Simulation summary

Crystal, Symmetry, Functional, Result
LaSeO3H, P21/m, HSE06 hybrid DFT, mean atomic volume 19.4 Å3/atom
HgBe4S2Te3, "R3m, No. 160", HISS, theoretical minimum direct band gap 0.786 eV